Computed values

RuNbO4 (space group I41md, tetragonal), transition: Curie by r2SCAN disordered spins => mean-field Curie temperature from disordered spins 83 K
Fe4CoSiB2 (space group I4/mcm, tetragonal), transition: Curie by r2SCAN disordered spins => mean-field Curie temperature from disordered spins 966 K
NiFeGaO4 (space group Imma), transition: Curie by r2SCAN disordered spins => mean-field Curie temperature from disordered spins 530 K